Simulation summary

4H-SiC, H_i-C_Si complex, 4H polytype, charge -1, Cs symmetry, local vibrational mode: the 3rd highest of 3, a bend or wag of H across its bond to C
functional: DFT (r2SCAN)
mode kinetic energy fraction on the defect H: 0.92
squared amplitude of the mode's normalized mass-weighted eigenvector on one C atom 1.63 Å from the defect's C: 0.03
mode kinetic energy fraction on the defect C: 0.02
tilt of the defect H atom's oscillation direction away from the c-axis: 20 degrees

diamond cubic Si, H_i-Fe_i complex, charge +1, Cs symmetry, local vibrational mode: the 2nd highest of 2, mainly a stretch of Si-H
functional: DFT (r2SCAN)
mode kinetic energy fraction on the defect H: 0.98
displacement angle θ relative to ⟨100⟩ (defect H): 20 degrees

β-Si3N4 [P63/m, no. 176], O_N-C_N complex, charge 0, Cs symmetry, local vibrational mode: the only one, mainly a stretch of Si-C
functional: DFT (r2SCAN)
mode kinetic energy fraction on the defect C: 0.76
mode KE fraction on one Si (1.71 Å from defect C): 0.12
mode KE fraction on one Si (1.75 Å from defect C): 0.02
tilt of the defect C atom's oscillation direction away from the c-axis: 89 degrees

baddeleyite-type HfO2, Sr_Hf-C_O complex, charge +4, at a 3-fold site of O, C1 symmetry, local vibrational mode: the highest of 4, mainly a stretch of O-C
functional: DFT (r2SCAN)
mode kinetic energy fraction on the defect C: 0.74
KE(O)/KE(mode) for O at 1.28 Å from defect C (higher ratio of 2 such atoms): 0.17
fractional contribution to the mode's kinetic energy from the smaller contributor of 2 oxygen atoms 1.28 Å from the defect's carbon: 0.05
fraction of the mode's kinetic energy on one O atom 1.29 Å from the defect C atom: 0.04

wurtzite GaN [P63mc, no. 186], H_i-Sc_Ga complex, charge +1, Cs symmetry, local vibrational mode: the 3rd highest of 5, a bend or wag of H across its bond to N
functional: DFT (r2SCAN)
mode kinetic energy fraction on the defect H: 0.96
tilt of the defect H atom's oscillation direction away from the c-axis: 89 degrees

alpha-quartz SiO2 [P3221], B on Si's site next to S on O's site, charge +2, C1 symmetry, local vibrational mode: the 2nd highest of 2, mainly a stretch of O-B
functional: DFT (r2SCAN)
remark: may lie within the host's longitudinal optical band
fraction of the mode's kinetic energy on one O atom 1.34 Å from the defect B atom: 0.29
fraction of the mode's kinetic energy on one O atom 1.33 Å from the defect B atom: 0.22
mode kinetic energy fraction on the defect B: 0.15
fraction of the mode's kinetic energy on a nearby O atom: 0.06

zinc-blende GaAs [F-43m], Si on Ga's site next to interstitial H, charge 0, C3v symmetry, local vibrational mode: the 2nd highest of 3, a bend or wag of H across its bond to Si, 2-fold degenerate
functional: DFT (r2SCAN)
mode kinetic energy fraction on the defect H: 0.99

InGaZnO4 [P2/m, no. 10], O_i-H_i complex, Ga and Zn ordered in rows, charge +1, C1 symmetry, local vibrational mode: the highest of 4, mainly a stretch of O-H
functional: DFT (r2SCAN)
mode kinetic energy fraction on the defect H: 0.94
fraction of the mode's kinetic energy on one O atom 0.99 Å from the defect H atom: 0.06

wurtzite ZnO [P63mc, no. 186], point defect N_O, charge -1, C3v symmetry, local vibrational mode: the 2nd highest of 3, mainly a stretch of Zn-N
functional: DFT (r2SCAN)
mode kinetic energy fraction on the defect N: 0.81
mode KE fraction on one Zn (1.92 Å from defect N): 0.06
tilt of the defect N atom's oscillation direction away from the c-axis: 4 degrees